When NaPa3P4 (R-3m) is calculated with r2SCAN, the B0 is 73 GPa.
When cubic Co3Ge (Fm-3m) is calculated with r2SCAN, the B0 is 198 GPa.
When PdHf2Te2 (I4/mmm) is calculated with PBEsol, the B0 is 69 GPa.
We ran r2SCAN+rVV10 on Si5B11C5P11 (Pmm2) and found that its B0 is 186 GPa.
We ran r2SCAN+rVV10 on tetragonal CaPb2MgTe2O12 (I41md) and found that its B0 is 148 GPa.
When cubic Ti3TaC3N (Pm-3m) is calculated with r2SCAN, the B0 is 293 GPa.
We ran r2SCAN on tetragonal KMn5Ge3 (I4/mmm) and found that its B0 is 39 GPa.
We ran r2SCAN on triclinic Rb7Pb4O12 (P-1) and found that its B0 is 33 GPa.
We ran r2SCAN on monoclinic Pd7RhS8 (Pm) and found that its B0 is 125 GPa.
When hexagonal zirconium nickel tin (P-62m) is calculated with r2SCAN, the B0 is 140 GPa.
When hexagonal Mo7Al6B28 (P6/m) is calculated with r2SCAN, the B0 is 235 GPa.
We ran r2SCAN on rhombohedral BiAu3O6 (R3m) and found that its B0 is 35 GPa.
When monoclinic V2W2O11 (C2/m) is calculated with r2SCAN+U+rVV10, the B0 is 134 GPa.
We ran r2SCAN+rVV10 on C54 TiGe2 (Fddd) and found that its B0 is 126 GPa.
We ran PBEsol on ScAl (Pm-3m) and found that its B0 is 79 GPa.
We ran PBEsol on tetragonal WPtAg (P4/nmm) and found that its B0 is 214 GPa.